Relaxed structures from a DFT study of an O vacancy holding one H in amorphous Sn-Zn oxide (Sn:Zn = 2:1)

They can include metastable forms and reference structures, such as a clean host or a free molecule. Learned potentials proposed many of the starting structures, and made any amorphous part.

A periodic cell (O95Sn38Zn19), relaxed in r2SCAN:
152
Lattice="12.2339 0 0 0 12.2339 0 0 0 12.2339" pbc="T T T"
O 8.596 8.886 0.136
O 0.439 11.065 0.224
Zn 3.071 4.42 0.345
O 1.337 3.613 0.41
O 6.753 6.586 0.424
Sn 11.596 9.275 0.402
O 4.942 0.74 0.625
O 3.506 6.387 0.642
Sn 8.861 6.887 0.716
Sn 10.199 0.395 0.826
O 9.618 2.328 0.828
O 10.873 7.348 0.766
O 12.173 1.301 1.016
O 8.898 4.832 0.966
Sn 5.117 7.486 1.12
O 2.912 10.733 1.192
O 8.142 12.203 1.165
O 6.78 2.61 1.302
O 10.373 10.617 1.321
Zn 4.907 11.02 1.363
Sn 1.582 0.079 1.615
O 4.395 3.845 1.587
Zn 8.383 10.056 1.617
Sn 12.007 3.326 1.662
Sn 0.421 6.772 1.753
O 0.303 8.759 2.11
O 5.239 9.237 2.179
Sn 4.964 2.006 2.299
Sn 8.447 3.33 2.256
Zn 2.128 9.322 2.447
O 8.382 7.615 2.461
O 12.117 5.126 2.606
O 2.848 1.271 2.685
O 10.407 0.401 2.888
O 2.082 6.948 2.911
O 10.382 3.366 2.983
Zn 7.585 0.347 3.139
O 5.202 6.804 3.085
Zn 4.613 4.97 3.241
Zn 11.254 10.885 3.231
O 0.982 11.168 3.245
O 5.515 0.283 3.306
O 7.91 10.722 3.346
O 0.483 2.453 3.4
O 7.847 4.641 3.72
O 8.231 2.031 3.844
O 5.561 3.3 3.776
Sn 8.141 6.586 4.112
O 3.153 9.34 4.081
Sn 5.069 8.65 4.188
Sn 10.777 1.771 4.3
O 10.398 9.566 4.288
Zn 11.065 4.882 4.354
O 10.131 6.635 4.375
Sn 1.897 1.52 4.575
O 3.127 4.991 4.624
O 7.068 8.302 4.567
Sn 1.93 6.614 4.861
O 0.852 8.451 4.89
Sn 8.464 9.716 4.919
O 0.12 0.757 5.193
O 3.905 1.954 5.18
Sn 7.035 3.279 5.189
Sn 4.898 0.145 5.345
Sn 1.732 10.274 5.282
O 2.806 11.978 5.282
Sn 11.194 8.026 5.449
O 5.467 10.35 5.356
O 10.763 3.342 5.55
O 0.085 6.003 5.467
O 9.899 0.422 5.664
O 6.496 1.363 5.838
O 4.459 7.524 5.875
O 7.704 6.019 5.957
O 1.776 2.854 6.106
Sn 3.663 3.74 6.088
O 5.538 4.497 6.146
O 9.41 8.469 6.327
O 0.025 10.514 6.436
Zn 8.196 0.634 6.471
O 7.971 10.757 6.578
O 8.254 3.311 6.81
Sn 11.504 0.098 6.924
O 2.052 6.557 6.918
Sn 6.019 6.418 6.951
O 2.466 9.666 7.106
O 6.804 8.235 7.318
O 10.286 5.649 7.429
Sn 6.106 10.106 7.38
O 5.017 11.931 7.388
Sn 10.227 3.602 7.477
O 11.841 7.963 7.474
Sn 0.093 5.986 7.624
Zn 8.758 6.921 7.558
Sn 3.38 7.874 7.744
Zn 9.477 9.84 7.725
O 0.995 0.588 7.84
O 0.068 3.977 7.867
O 3.021 3.886 8.004
O 10.677 1.659 8.076
Sn 1.512 2.488 8.171
Zn 0.795 9.319 8.199
O 7.852 0.887 8.312
O 4.507 6.223 8.266
Zn 5.901 1.223 8.392
Zn 2.641 11.698 8.412
O 4.603 9.268 8.546
O 10.425 11.343 8.47
O 5.636 3.186 8.644
O 7.296 5.803 8.565
Zn 7.474 3.732 8.667
O 9.216 8.427 9.029
O 3.121 1.278 9.087
O 6.827 10.479 9.268
O 9.383 3.554 9.37
O 2.24 7.962 9.388
Sn 9.405 0.788 9.494
Sn 4.266 4.415 9.492
O 1.173 10.699 9.598
O 12.04 6.096 9.669
O 0.899 2.832 10.061
Zn 10.604 7.357 10.064
Zn 11.545 11.015 10.11
O 5.77 0.797 10.316
O 2.52 5.229 10.426
Sn 5.274 9.718 10.418
Sn 6.992 6.228 10.535
O 6.693 8.216 10.452
Sn 8.309 9.471 10.481
O 3.769 11.14 10.47
O 5.128 5.583 10.836
O 10.939 9.273 10.769
O 8.692 11.422 10.808
Sn 0.566 4.647 10.914
O 10.944 0.515 10.974
Sn 3.923 1.124 10.954
O 8.355 1.723 10.961
O 7.319 4.228 10.996
O 9.028 6.432 10.968
O 4.135 3.126 11.187
Sn 2.591 7.179 11.209
Zn 0.456 1.478 11.295
Sn 9.194 3.634 11.422
Sn 2.126 10.534 11.428
Sn 7.068 0.279 11.717
O 4.202 8.529 11.668
O 2.169 0.573 11.842
O 11.155 3.98 11.879
O 1.441 8.731 11.902
O 6.181 10.663 12.024
Zn 5.821 3.839 12.205
O 0.962 6.25 12.157

A periodic cell (HO94Sn38Zn19, charge +1), relaxed in r2SCAN:
152
Lattice="12.2339 0 0 0 12.2339 0 0 0 12.2339" pbc="T T T"
O 1.065 6.177 0.026
O 0.393 10.976 0.124
O 8.564 8.884 0.203
O 1.39 3.548 0.403
Zn 3.154 4.335 0.385
O 6.772 6.579 0.483
Sn 11.58 9.209 0.461
O 4.824 0.82 0.589
Sn 10.128 0.396 0.814
O 9.43 2.308 0.776
O 3.607 6.32 0.755
Sn 8.888 6.902 0.773
O 10.915 7.308 0.84
O 12.075 1.308 0.961
O 8.886 4.848 0.985
O 2.888 10.758 1.097
O 8.073 12.215 1.143
Sn 5.188 7.537 1.202
O 10.369 10.611 1.33
Sn 1.45 0.034 1.449
Zn 4.885 11.077 1.428
O 6.582 2.708 1.591
Sn 12.032 3.34 1.643
Zn 8.327 10.136 1.611
Sn 0.557 6.74 1.849
O 4.15 3.833 1.958
Sn 8.426 3.363 2.249
O 0.381 8.7 2.175
O 5.328 9.312 2.217
Sn 4.658 1.939 2.327
Zn 2.083 9.531 2.43
O 2.664 1.197 2.522
O 8.36 7.574 2.527
O 12.122 5.115 2.614
O 10.364 0.413 2.864
O 10.377 3.365 2.905
Zn 3.823 5.365 3.107
O 2.182 6.679 3.114
O 5.45 0.2 3.151
Zn 7.51 0.375 3.218
O 5.088 6.894 3.156
O 0.918 11.23 3.164
Zn 11.206 10.917 3.254
O 0.442 2.529 3.399
O 7.955 10.753 3.385
O 7.66 4.582 3.743
O 8.359 2.072 3.824
O 3.168 9.593 3.975
Sn 8.127 6.535 4.159
Sn 5.017 8.746 4.208
Sn 10.707 1.789 4.267
O 10.451 9.504 4.268
Sn 1.828 1.498 4.416
O 4.145 2.191 4.359
Zn 11.192 4.872 4.379
O 10.136 6.551 4.377
O 7.022 8.271 4.593
Sn 8.505 9.623 4.874
O 3.21 4.949 4.954
O 0.97 8.464 4.985
Sn 2.129 6.661 5.144
Sn 4.892 0.296 5.232
O 0.071 0.806 5.165
O 2.83 12.099 5.212
Sn 7.354 3.219 5.318
Sn 1.804 10.323 5.319
O 6.742 1.196 5.423
Sn 11.26 7.954 5.411
O 5.403 10.458 5.423
O 10.643 3.366 5.518
O 0.154 6.054 5.524
O 9.88 0.411 5.653
O 3.999 7.671 5.762
O 5.732 4.293 5.989
O 7.814 5.924 6.016
O 2.033 2.587 6.07
Sn 3.902 3.393 6.116
O 9.438 8.37 6.283
O 0.047 10.559 6.397
Zn 8.18 0.411 6.496
O 8.06 10.617 6.575
O 4.575 1.534 6.841
Sn 11.475 0.117 6.901
O 8.337 3.281 7.004
Sn 6.136 6.216 7.031
O 1.98 6.646 7.199
O 6.662 8.132 7.203
O 2.481 9.836 7.214
Sn 6.206 10.062 7.409
Sn 10.319 3.582 7.521
O 10.332 5.613 7.492
O 11.78 7.986 7.497
Zn 8.843 6.884 7.598
H 5.542 11.714 7.557
O 0.148 3.944 7.722
Sn 0.102 5.995 7.691
Zn 9.611 9.728 7.696
Sn 3.415 7.94 7.824
O 0.911 0.608 7.884
O 3.078 3.844 7.983
O 10.622 1.638 8.085
Sn 1.585 2.473 8.149
O 4.494 6.168 8.093
Zn 0.692 9.399 8.08
O 7.757 0.841 8.28
Zn 5.813 1.404 8.377
O 10.416 11.311 8.454
Zn 2.431 11.668 8.499
O 7.366 5.81 8.645
O 4.681 9.284 8.567
O 5.709 3.367 8.741
Zn 7.565 3.742 8.84
O 9.226 8.355 9.014
O 3.047 1.216 9.144
O 6.92 10.392 9.328
Sn 9.345 0.749 9.456
O 9.476 3.602 9.452
Sn 4.237 4.479 9.496
O 2.475 8.064 9.578
O 1.06 10.613 9.604
O 12.054 6.066 9.729
O 0.851 2.87 10.008
Zn 10.604 7.306 10.102
Zn 11.471 10.995 10.186
O 5.697 0.778 10.261
O 2.52 5.216 10.431
O 6.725 8.207 10.509
Sn 8.389 9.413 10.507
Sn 5.294 9.69 10.46
O 3.735 11.08 10.455
Sn 6.966 6.235 10.628
O 5.035 5.799 10.727
O 10.831 9.234 10.83
O 8.719 11.396 10.827
O 8.249 1.736 10.865
O 10.874 0.535 10.954
Sn 3.862 1.089 10.977
Sn 0.603 4.631 10.973
O 9.029 6.417 11.025
O 7.297 4.23 11.06
Zn 0.378 1.49 11.201
O 4.198 3.148 11.252
Sn 2.715 7.113 11.308
Sn 2.113 10.379 11.365
Sn 9.22 3.664 11.45
Sn 7.066 0.214 11.611
O 2.057 0.558 11.748
O 4.249 8.534 11.794
O 11.18 3.965 11.952
O 1.429 8.627 11.961
O 6.123 10.701 12.047
Zn 5.911 3.527 12.186

A periodic cell (HO94Sn38Zn19, charge +1), relaxed in HSE06:
152
Lattice="12.2339 0 0 0 12.2339 0 0 0 12.2339" pbc="T T T"
O 1.049 6.202 0.02
O 0.398 10.982 0.123
O 8.559 8.884 0.193
O 1.381 3.583 0.421
Zn 3.172 4.339 0.383
O 6.768 6.607 0.486
Sn 11.595 9.213 0.463
O 4.761 0.834 0.615
O 3.604 6.336 0.745
Sn 10.139 0.414 0.824
O 9.396 2.305 0.766
Sn 8.891 6.903 0.774
O 10.909 7.328 0.844
O 12.072 1.323 0.963
O 8.883 4.846 0.975
O 2.877 10.778 1.087
O 8.097 12.199 1.082
Sn 5.177 7.541 1.202
O 10.388 10.624 1.317
Sn 1.446 0.053 1.443
Zn 4.877 11.084 1.404
O 6.567 2.723 1.612
Zn 8.36 10.158 1.595
Sn 12.037 3.346 1.654
Sn 0.553 6.735 1.847
O 4.112 3.822 1.986
Sn 8.42 3.372 2.246
O 0.396 8.685 2.155
O 5.304 9.311 2.213
Sn 4.634 1.943 2.336
Zn 2.062 9.578 2.438
O 2.645 1.199 2.542
O 8.387 7.536 2.535
O 12.062 5.13 2.59
O 10.363 0.424 2.864
O 10.373 3.336 2.888
Zn 3.814 5.356 3.134
O 2.14 6.629 3.134
O 5.055 6.912 3.149
O 0.902 11.249 3.121
O 5.444 0.224 3.162
Zn 7.493 0.375 3.229
Zn 11.201 10.918 3.252
O 0.448 2.547 3.409
O 7.982 10.759 3.382
O 8.342 2.084 3.816
O 7.686 4.584 3.763
O 3.156 9.591 3.979
Sn 8.142 6.531 4.173
Sn 5.004 8.744 4.203
Sn 10.716 1.794 4.263
O 10.446 9.51 4.291
Sn 1.829 1.5 4.425
O 4.132 2.184 4.37
Zn 11.202 4.88 4.389
O 10.137 6.561 4.417
O 7.027 8.271 4.56
Sn 8.498 9.614 4.867
O 3.221 4.956 4.992
O 0.962 8.465 4.995
Sn 4.886 0.301 5.231
O 0.073 0.821 5.16
Sn 2.121 6.659 5.155
O 2.827 12.09 5.208
Sn 7.358 3.207 5.315
O 6.741 1.195 5.419
Sn 11.26 7.962 5.425
Sn 1.838 10.299 5.354
O 5.389 10.457 5.409
O 10.648 3.364 5.513
O 0.155 6.063 5.535
O 9.898 0.431 5.662
O 3.951 7.691 5.749
O 5.745 4.272 5.993
O 7.806 5.943 6.023
O 2.052 2.576 6.082
Sn 3.91 3.384 6.122
O 9.436 8.381 6.286
O 0.087 10.586 6.399
Zn 8.18 0.396 6.487
O 8.037 10.602 6.559
O 4.589 1.528 6.841
Sn 11.494 0.129 6.892
O 8.35 3.291 6.99
Sn 6.154 6.199 7.057
O 1.972 6.64 7.204
O 6.601 8.129 7.157
O 2.487 9.805 7.225
Sn 6.181 10.05 7.401
Sn 10.326 3.578 7.515
O 10.344 5.599 7.499
O 11.783 7.979 7.49
H 5.522 11.688 7.533
Zn 8.867 6.882 7.596
O 0.152 3.944 7.712
Sn 0.103 5.992 7.692
Zn 9.581 9.749 7.696
Sn 3.42 7.916 7.818
O 0.911 0.64 7.887
O 3.096 3.828 7.995
O 10.629 1.644 8.078
O 4.495 6.15 8.07
Zn 0.702 9.394 8.079
Sn 1.588 2.491 8.159
O 7.772 0.827 8.277
Zn 5.83 1.423 8.391
O 10.435 11.325 8.433
Zn 2.408 11.696 8.538
O 4.67 9.265 8.568
O 7.377 5.828 8.66
O 5.723 3.384 8.754
Zn 7.585 3.762 8.837
O 9.232 8.373 9.019
O 3.041 1.23 9.175
O 6.889 10.367 9.323
Sn 9.371 0.741 9.43
O 9.491 3.606 9.454
Sn 4.241 4.473 9.506
O 2.489 8.021 9.569
O 1.061 10.617 9.611
O 12.059 6.049 9.726
O 0.846 2.891 10.01
Zn 10.62 7.311 10.129
Zn 11.457 10.979 10.193
O 5.704 0.801 10.293
O 2.534 5.208 10.467
O 6.706 8.19 10.497
Sn 8.355 9.378 10.5
Sn 5.274 9.674 10.451
O 3.728 11.075 10.467
Sn 6.969 6.225 10.649
O 5.053 5.785 10.713
O 8.282 1.702 10.841
O 10.867 9.215 10.842
O 8.734 11.35 10.752
O 10.864 0.525 10.962
Sn 3.863 1.089 10.997
Sn 0.608 4.638 10.988
O 9.016 6.444 11.032
O 7.325 4.222 11.062
Zn 0.366 1.5 11.195
O 4.212 3.141 11.252
Sn 2.708 7.123 11.313
Sn 9.235 3.647 11.449
Sn 2.105 10.4 11.375
Sn 7.121 0.157 11.538
O 2.049 0.573 11.75
O 4.256 8.527 11.79
O 1.445 8.644 11.947
O 11.184 3.95 11.952
O 6.117 10.707 12.016
Zn 5.947 3.453 12.155

A periodic cell (O95Sn38Zn19), relaxed in HSE06:
152
Lattice="12.2339 0 0 0 12.2339 0 0 0 12.2339" pbc="T T T"
O 8.591 8.888 0.126
O 0.451 11.071 0.227
Zn 3.082 4.431 0.335
O 1.326 3.649 0.424
O 6.75 6.611 0.417
Sn 11.618 9.28 0.41
O 4.902 0.762 0.647
O 3.51 6.41 0.639
Sn 8.865 6.887 0.713
Sn 10.211 0.411 0.837
O 9.58 2.319 0.811
O 10.87 7.373 0.789
O 12.173 1.319 1.018
O 8.9 4.832 0.955
Sn 5.119 7.495 1.117
O 8.155 12.196 1.123
O 2.914 10.768 1.182
O 6.767 2.643 1.33
O 10.396 10.632 1.307
Zn 4.912 11.031 1.35
Sn 1.584 0.106 1.609
O 4.37 3.84 1.605
Zn 8.415 10.072 1.606
Sn 12.021 3.332 1.678
Sn 0.42 6.767 1.755
O 0.34 8.745 2.091
Sn 8.45 3.339 2.249
O 5.222 9.235 2.177
Sn 4.965 2.022 2.305
O 8.392 7.579 2.46
Zn 2.116 9.41 2.455
O 12.038 5.139 2.576
O 2.833 1.276 2.702
O 10.422 0.412 2.886
O 2.037 6.846 2.943
O 10.385 3.329 2.964
Zn 7.571 0.349 3.12
O 5.183 6.813 3.074
Zn 4.571 4.978 3.246
Zn 11.259 10.891 3.237
O 0.986 11.182 3.211
O 5.507 0.299 3.305
O 7.943 10.729 3.343
O 0.495 2.463 3.411
O 7.854 4.638 3.725
O 8.213 2.041 3.816
O 5.534 3.305 3.795
Sn 8.14 6.579 4.114
O 3.139 9.294 4.081
Sn 5.064 8.633 4.185
Sn 10.802 1.774 4.297
O 10.398 9.572 4.303
Zn 11.047 4.886 4.352
O 10.115 6.645 4.402
O 7.074 8.303 4.54
Sn 1.911 1.505 4.586
O 3.132 4.995 4.675
Sn 1.893 6.585 4.879
O 0.834 8.44 4.888
Sn 8.462 9.705 4.91
O 0.135 0.77 5.196
O 3.907 1.926 5.209
Sn 7.031 3.265 5.173
Sn 4.911 0.134 5.341
Sn 1.76 10.236 5.31
O 5.452 10.333 5.344
O 2.814 11.948 5.264
O 10.743 3.341 5.538
O 0.059 5.999 5.482
Sn 11.185 8.029 5.454
O 9.925 0.439 5.663
O 6.515 1.352 5.796
O 4.489 7.513 5.885
O 7.688 6.035 5.952
O 1.805 2.838 6.115
Sn 3.685 3.72 6.093
O 5.55 4.474 6.164
O 9.413 8.483 6.328
O 0.073 10.545 6.444
Zn 8.202 0.625 6.459
O 7.962 10.744 6.555
O 8.251 3.318 6.793
Sn 11.52 0.108 6.917
O 2.032 6.547 6.921
Sn 6.02 6.415 6.952
O 2.46 9.569 7.085
O 6.801 8.234 7.308
O 10.275 5.639 7.443
Sn 6.096 10.094 7.367
O 5.077 11.93 7.361
Sn 10.216 3.601 7.465
Zn 8.751 6.933 7.549
O 11.836 7.956 7.466
Sn 0.07 5.984 7.625
Sn 3.387 7.837 7.74
Zn 9.453 9.862 7.725
O 0.06 3.981 7.834
O 0.978 0.641 7.861
O 3.041 3.877 8.007
O 10.674 1.666 8.061
Sn 1.506 2.532 8.175
Zn 0.825 9.284 8.211
O 7.874 0.866 8.306
O 4.511 6.203 8.258
Zn 5.927 1.209 8.414
O 4.598 9.253 8.529
O 10.446 11.358 8.455
Zn 2.545 11.775 8.541
O 7.29 5.816 8.572
O 5.642 3.178 8.668
Zn 7.475 3.75 8.65
O 9.22 8.46 9.043
O 3.109 1.312 9.146
O 6.801 10.458 9.263
O 9.387 3.545 9.364
O 2.259 7.935 9.388
Sn 9.431 0.792 9.47
Sn 4.273 4.403 9.5
O 1.169 10.695 9.611
O 12.037 6.083 9.666
O 0.878 2.869 10.055
Zn 10.61 7.369 10.079
Zn 11.525 11.003 10.119
O 5.768 0.794 10.343
O 6.669 8.203 10.441
Sn 5.25 9.707 10.396
O 2.529 5.228 10.455
Sn 6.996 6.223 10.542
Sn 8.266 9.447 10.479
O 3.756 11.137 10.481
O 5.146 5.561 10.831
O 10.995 9.252 10.782
O 8.701 11.387 10.754
O 8.371 1.698 10.932
Sn 0.562 4.664 10.932
O 10.936 0.512 10.982
Sn 3.935 1.137 10.997
O 7.346 4.234 11.001
O 9.017 6.465 10.972
O 4.149 3.131 11.194
Sn 2.593 7.186 11.215
Zn 0.448 1.502 11.289
Sn 9.201 3.613 11.415
Sn 2.124 10.545 11.444
Sn 7.12 0.224 11.651
O 4.21 8.525 11.659
O 2.163 0.595 11.847
O 11.154 3.962 11.874
O 1.465 8.745 11.896
O 6.172 10.665 11.992
Zn 5.837 3.826 12.201
O 0.952 6.275 12.155

A periodic cell (O95Sn38Zn19), relaxed in r2SCAN:
152
Lattice="12.2339 0 0 0 12.2339 0 0 0 12.2339" pbc="T T T"
Zn 5.792 3.834 0.033
O 8.589 8.851 0.135
O 0.382 10.995 0.099
Zn 3.077 4.346 0.247
O 1.32 3.567 0.408
Sn 11.561 9.231 0.437
O 4.841 0.807 0.546
O 6.751 6.585 0.461
O 3.539 6.371 0.705
Sn 8.868 6.864 0.771
O 10.886 7.315 0.799
Sn 10.097 0.398 0.857
O 9.446 2.317 0.853
O 12.055 1.29 0.969
O 8.872 4.818 1.03
Sn 5.146 7.552 1.138
O 2.875 10.739 1.057
O 8.06 12.211 1.169
O 10.369 10.623 1.341
Sn 1.437 0.006 1.417
Zn 4.866 11.099 1.448
O 6.562 2.735 1.518
Sn 11.94 3.317 1.63
Zn 8.333 10.025 1.581
O 4.239 3.915 1.728
Sn 0.459 6.733 1.813
O 0.329 8.706 2.146
O 5.305 9.299 2.182
Sn 4.65 1.984 2.257
Sn 8.344 3.349 2.33
O 2.643 1.205 2.391
Zn 2.067 9.477 2.377
O 8.368 7.589 2.503
O 12.008 5.102 2.571
O 10.325 0.435 2.928
O 10.304 3.308 3.001
Zn 3.7 5.371 2.954
O 2.09 6.722 3.039
O 5.33 0.246 3.132
O 5.006 6.871 3.077
O 0.919 11.209 3.168
Zn 7.478 0.279 3.28
O 7.954 10.616 3.298
Zn 11.184 10.921 3.273
O 0.461 2.555 3.387
O 7.58 4.687 3.731
O 3.155 9.551 3.922
O 7.978 2.173 3.95
O 3.859 2.51 4.109
Sn 8.166 6.568 4.171
Sn 4.999 8.655 4.167
Sn 1.975 1.575 4.341
Sn 10.863 1.785 4.319
O 10.172 6.58 4.324
O 10.411 9.56 4.328
Zn 11.176 4.882 4.397
O 7.011 8.216 4.599
O 3.039 4.993 4.803
Sn 8.43 9.663 4.926
O 0.959 8.514 4.957
Sn 2.091 6.737 5.09
O 2.984 12.144 5.149
O 7.033 0.121 5.174
O 0.246 0.841 5.192
Sn 1.84 10.393 5.243
Sn 5.078 0.096 5.29
Sn 7.148 3.418 5.391
Sn 11.253 7.994 5.398
O 5.363 10.21 5.43
O 0.142 6.093 5.509
O 10.755 3.364 5.565
O 10.019 0.454 5.691
O 3.991 7.613 5.744
Sn 3.929 3.578 5.948
O 5.609 4.736 5.898
O 5.52 2.168 6.024
O 7.863 5.941 6.044
O 2.255 2.463 6.135
O 9.437 8.337 6.274
O 0.11 10.599 6.366
Zn 8.293 0.43 6.507
O 8.111 10.545 6.709
Sn 11.594 0.148 6.942
O 8.32 3.278 6.959
Sn 6.146 6.352 7.047
O 2.517 9.848 7.139
O 1.994 6.639 7.162
O 6.72 8.203 7.248
O 5.13 11.953 7.349
Sn 6.161 10.126 7.384
Sn 10.326 3.569 7.537
O 10.361 5.597 7.494
O 11.803 8.017 7.482
Zn 8.876 6.864 7.591
O 0.201 3.953 7.73
Sn 0.119 6.01 7.671
Zn 9.664 9.695 7.703
Sn 3.4 7.953 7.801
O 1.021 0.616 7.934
O 3.142 3.928 7.898
Zn 0.736 9.443 8.04
O 10.69 1.646 8.129
Sn 1.675 2.503 8.137
O 4.553 6.281 8.237
O 7.834 0.87 8.266
Zn 5.853 1.319 8.338
O 10.474 11.306 8.442
Zn 2.699 11.669 8.368
O 4.657 9.311 8.539
O 7.366 5.798 8.638
O 5.71 3.298 8.654
Zn 7.557 3.708 8.825
O 3.23 1.292 9.011
O 9.234 8.338 9.027
O 6.864 10.447 9.294
O 9.459 3.588 9.447
Sn 9.38 0.731 9.476
Sn 4.274 4.458 9.459
O 2.402 8.086 9.527
O 1.104 10.658 9.549
O 12.052 6.07 9.713
O 0.933 2.861 10.012
Zn 10.606 7.31 10.13
Zn 11.515 10.991 10.154
O 5.746 0.787 10.264
O 2.527 5.226 10.436
Sn 5.282 9.717 10.431
O 3.742 11.114 10.39
O 6.702 8.204 10.461
Sn 8.348 9.429 10.462
Sn 6.992 6.226 10.601
O 5.111 5.611 10.837
O 10.87 9.241 10.802
O 8.693 11.389 10.817
Sn 3.892 1.107 10.924
O 8.306 1.709 10.911
Sn 0.573 4.62 10.947
O 10.882 0.516 10.962
O 9.035 6.386 11.027
O 7.297 4.213 11.058
Zn 0.369 1.476 11.175
O 4.146 3.133 11.176
Sn 2.624 7.152 11.271
Sn 2.106 10.429 11.308
Sn 9.173 3.616 11.474
Sn 7.04 0.241 11.663
O 2.065 0.542 11.677
O 4.224 8.527 11.709
O 11.142 3.929 11.913
O 1.412 8.675 11.94
O 6.12 10.686 12.039
O 0.994 6.195 12.217

A periodic cell (HO94Sn38Zn19, charge +1), relaxed in r2SCAN:
152
Lattice="12.2339 0 0 0 12.2339 0 0 0 12.2339" pbc="T T T"
O 8.573 8.904 0.198
O 0.417 11.076 0.209
Zn 3.107 4.359 0.309
O 1.347 3.611 0.384
O 4.934 0.858 0.539
O 6.773 6.582 0.475
Sn 11.605 9.287 0.482
O 3.548 6.37 0.718
Sn 10.125 0.421 0.801
O 9.496 2.349 0.789
Sn 8.906 6.929 0.783
O 12.078 1.375 0.878
O 10.926 7.4 0.922
O 8.938 4.885 0.955
O 8.076 0.005 1.155
Sn 5.168 7.537 1.155
O 2.907 10.903 1.154
O 10.371 10.653 1.341
Sn 1.511 0.247 1.449
O 6.636 2.797 1.427
Zn 4.918 11.127 1.471
Sn 11.957 3.375 1.603
Zn 8.334 10.174 1.584
O 4.241 3.904 1.786
Sn 0.551 6.8 1.848
Sn 8.404 3.432 2.223
O 0.441 8.797 2.186
O 5.253 9.3 2.191
Sn 4.85 2.045 2.284
O 8.336 7.563 2.533
Zn 2.11 9.663 2.454
O 2.816 1.366 2.61
O 12.142 5.137 2.581
O 10.35 0.453 2.851
O 10.339 3.45 2.915
Zn 3.821 5.356 3.015
O 5.378 0.185 3.126
O 2.181 6.697 3.083
O 5.076 6.881 3.11
O 0.937 11.583 3.201
Zn 7.54 0.331 3.33
O 0.372 2.429 3.291
Zn 11.225 10.996 3.3
O 7.911 10.701 3.366
O 7.588 4.6 3.728
O 8.298 2.1 3.763
O 3.166 9.613 4.008
Sn 8.136 6.509 4.167
Sn 5.017 8.69 4.179
O 10.458 9.519 4.226
Sn 10.602 1.834 4.261
O 5.116 2.688 4.255
Zn 11.157 4.918 4.333
Sn 1.662 1.313 4.357
O 10.155 6.612 4.363
O 7.016 8.248 4.602
O 3.195 4.929 4.84
Sn 8.512 9.602 4.861
O 1.007 8.439 4.987
Sn 2.125 6.629 5.109
Sn 4.964 0.151 5.21
Sn 7.057 3.091 5.178
O 2.873 12.079 5.238
O 6.852 0.873 5.307
O 12.195 1.02 5.296
Sn 11.296 8.007 5.417
Sn 1.858 10.257 5.439
O 5.384 10.357 5.428
O 10.601 3.42 5.473
O 0.152 6.049 5.499
O 9.853 0.337 5.597
O 3.991 7.641 5.752
O 2.179 2.498 5.888
Sn 3.952 3.438 6.002
O 7.869 5.987 6.044
O 5.715 4.428 6.125
O 0.026 10.603 6.196
O 9.489 8.394 6.29
Zn 8.225 0.386 6.547
O 4.716 1.596 6.648
O 8.041 10.568 6.582
O 8.204 3.191 6.837
Sn 11.442 0.078 6.891
Sn 6.176 6.209 7.063
O 2.018 6.562 7.168
O 6.651 8.122 7.233
O 2.44 9.792 7.31
Sn 10.223 3.54 7.438
Sn 6.195 10.034 7.414
O 10.329 5.569 7.484
O 11.843 7.959 7.523
H 5.478 11.686 7.507
O 0.133 3.872 7.628
Sn 0.102 5.927 7.635
Zn 8.887 6.885 7.582
Zn 9.592 9.735 7.7
Sn 3.439 7.883 7.805
O 0.898 0.597 7.865
O 3.09 3.835 7.889
O 10.562 1.604 8.025
Sn 1.606 2.458 8.054
O 4.555 6.206 8.227
O 7.731 0.822 8.292
Zn 5.79 1.385 8.332
O 10.412 11.297 8.446
Zn 0.846 9.077 8.475
Zn 2.392 11.644 8.494
O 7.408 5.79 8.649
O 4.649 9.267 8.583
O 5.686 3.318 8.749
Zn 7.534 3.707 8.747
O 3.103 1.184 9.039
O 9.232 8.37 9.023
O 6.902 10.388 9.313
O 9.427 3.522 9.374
Sn 9.316 0.752 9.463
Sn 4.219 4.455 9.467
O 2.328 8.024 9.487
O 12.059 6.053 9.676
O 1.069 10.638 9.666
O 0.939 2.893 9.955
Zn 10.626 7.322 10.086
O 5.715 0.722 10.203
Zn 11.453 11 10.154
O 2.538 5.277 10.423
O 6.705 8.2 10.503
Sn 8.365 9.422 10.508
Sn 5.29 9.72 10.46
O 3.738 11.106 10.476
Sn 7.016 6.232 10.613
O 10.895 9.238 10.837
O 8.692 11.403 10.828
O 10.875 0.54 10.916
Sn 3.903 1.117 10.908
O 8.262 1.725 10.904
Sn 0.608 4.647 10.93
O 5.141 5.565 10.853
O 7.357 4.241 11.028
O 9.06 6.486 11.029
Zn 0.355 1.533 11.129
O 4.119 3.134 11.181
Sn 2.621 7.184 11.301
Sn 9.213 3.629 11.41
Sn 2.112 10.526 11.445
Sn 7.015 0.268 11.666
O 2.093 0.637 11.725
O 4.223 8.519 11.718
O 11.168 3.966 11.858
O 1.444 8.734 11.958
O 6.129 10.697 12.06
Zn 5.809 3.866 12.169
O 0.982 6.259 12.209
